Simulation summary

1. O_i near the a-Al2O3/bixbyite In2O3(001) interface, 7.5 Å into the bixbyite In2O3 from interface 1, bonded to 1 In + 2 O at charge +2, bonded to 4 In at charge -2: HSE06 (remark: one site in one model; this method missed its lab check) transition level above valence band of bixbyite In2O3 (+1/0) 1.12 eV, transition level below conduction band of bixbyite In2O3 (+1/0) 1.48 eV, transition level above valence band of amorphous Al2O3 (+1/0) 1.21 eV, transition level below conduction band of amorphous Al2O3 (+1/0) 4.22 eV